At the r2SCAN+rVV10 level, the (1 0 1) facet of In3GaSb4 (indium gallium antimonide) (I-42m) (top layer half a plane of Sb, then In, from the bulk band edges) shows an electron affinity of 4.42 eV.
According to r²SCAN, the (1 0 0) facet of Pt4Si (platinum silicide) (P4/nmm) (top layer Pt4Si, then Pt4Si) has an outer atoms move out from slab middle (Si) of 0.05 Å.
At the r2SCAN+rVV10 with HSE06 band edges level, a C-for-O substitution in PdSe2O5 (C2/c) (site 8f at 0.13 0.23 0.51, in equilibrium with the phases into which the crystal would decompose) (remark: further charges may be stable) shows a formation energy with Fermi level at valence band top (charge 0) of 4.30 eV and a formation energy with Fermi level at valence band top (charge -2) of 10.73 eV.
At the HSE level, a Sr-for-Rb substitution in Rb2ZnH4 (rubidium zinc hydride) (Pnma) (site 4c at 0.02 0.25 0.18) shows a transition level above valence band (+1/-1) of 4.78 eV and a transition level below conduction band (+1/-1) of 0.41 eV.
At the r2SCAN+rVV10 with HSE06 band edges level, a Sb self-interstitial in SrZn2Sb2 (strontium zinc antimonide) (P-3m1) (remark: further charges may be stable) shows a transition level above valence band (+1/-1) of 0.16 eV and a transition level below conduction band (+1/-1) of 0.22 eV.
According to r²SCAN, the (001) surface of Ba2Cu2ThS5 (C2/m) (ending in Cu over BaS, from the bulk band edges) has an ionization energy of 3.96 eV.
According to r²SCAN, hexagonal PtPb(10-10) (top layer Pb, then 2 Pt) has an outer atoms move out from slab middle (Pb) of -0.07 Å.
According to r²SCAN, intermetallic LiRhIn2(1 1 0) (Fm-3m) (top layer LiRhIn2, then LiRhIn2) has a work function of 4.16 eV.